Computed values

Formula  Space group  Theory  Average distance between Zn and its 3 nearest neighbours [angstrom]
Ir$_{4}$Pd$_{2}$ZnCuB$_{4}$  #1  GGA-PBE  2.482